Co12 Nb1 Ta1 Ti2 (No. 139)
functional: DFT (PBE)
remark: doubtful: it includes the strain energy of another functional's geometry
ΔH_mix relative to TiNbCo₆ (P4/mmm) and TiTaCo₆ (P4/mmm): 0.084 meV per atom